DFT results

We ran HSE06 on the N_O defect in Al1 B6 O18 Sr6 Y1 [R-3] (site 18f at 0.03 0.87 0.15) and found that its (+/0) donor level above the valence band is 0.99 eV, its (+/0) donor level below the conduction band is 5.83 eV, its (0/−) acceptor level above the valence band is 2.84 eV and its (0/−) acceptor level below the conduction band is 3.98 eV.
When the (010) surface of ScTi9N9 [P-1] (ending in half a plane of Ti over TiN) is calculated with r2SCAN, the vertical relaxation of surface titanium (negative towards the centre of the slab) is -0.23 angstrom.
We ran r2SCAN with HSE06 band edges on P on Si's site in Mg2Al4Si5O18 [Cccm] (site 4a at 0 0 0.25) and found that its PL band width W(300 K) for hole capture by the -1 state is 0.92 eV.
When C migration by the interstitial mechanism in Sc2O3 (bixbyite, charge -2) is calculated with HSE06 (remark: this method missed its lab check), the E_m (3D) is 2.07 eV.